Calculated properties

compound & space group & case & theory & remark & result \\
\hline
rhombohedral GaAl$_{3}$O$_{6}$ & #146 & neutral V$_{Al}$ center (site 1 of 3), 40 atoms per supercell & DFT (PBEsol) & doubtful & net spin magnetic moment per cell 3 μ_B \\
monoclinic Y$_{2}$TaNbO$_{8}$ & #3 & N$_{O}$ center (site 3 of 4), doped with 6.25% nitrogen & r2SCAN meta-GGA & - & net spin magnetic moment per cell 1 μ_B \\
tetragonal Pb$_{2}$ZrTiO$_{6}$ & #107 & N$_{O}$ center (site 1 of 3), doped with 16.7% nitrogen & DFT (PBEsol) & - & net spin magnetic moment per cell 0.981 μ_B \\
monoclinic LaScSi$_{2}$O$_{7}$ & #5 & neutral La$_{i}$ center, 33 atoms per supercell & DFT (PBE) & - & net spin magnetic moment per cell 1 μ_B; largest local spin magnetic moment μ$_{spin}$ 0.356 μ_B \\
trigonal In$_{2}$AlP$_{2}$As & #156 & Si$_{As}$ center, 1 in every 4 substituted & r2SCAN meta-GGA & doubtful: the moment doesn't fit the electron count, so bands are partly filled on this k-mesh & net spin magnetic moment per cell 0.555 μ_B; largest local spin magnetic moment μ$_{spin}$ 0.084 μ_B \\
cubic Mg$_{2}$SiO$_{4}$ & #227 & neutral Mg$_{Si}$ center, 56 atoms per supercell & r2SCAN+rVV10 & - & net spin magnetic moment per cell 0.000 μ_B; largest local spin magnetic moment μ$_{spin}$ 0.000 μ_B \\
α-Si3N4 & P31c & S substituting for N (site 3 of 4), 1 in 16 & WC & - & net spin magnetic moment per cell 1 μ_B; largest local spin magnetic moment μ$_{spin}$ 0.375 μ_B \\
glaserite-type K$_{3}$NaSe$_{2}$O$_{8}$ & #164 & Nb$_{Se}$ center, 1 in every 6 substituted & r2SCAN+D3(BJ)-ATM & - & net spin magnetic moment per cell 1 μ_B; largest local spin magnetic moment μ$_{spin}$ 0.474 μ_B \\